Crystal; Method; Remark; Allen–Feldman κ at 100 K [W/m-K]; Allen–Feldman κ at 150 K [W/m-K]; Allen–Feldman κ at 200 K [W/m-K]; Allen–Feldman κ at 250 K [W/m-K]; Allen–Feldman κ at 400 K [W/m-K]; Allen–Feldman κ at 500 K [W/m-K]
amorphous 27.9Ta₂O₅·27.1Al₂O₃·45HfO₂; r²SCAN+rVV10; "a learned potential made the glass; this method failed its lab check; its conductivities tend to be low"; 0.353; 0.500; 0.613; 0.698; 0.843; 0.891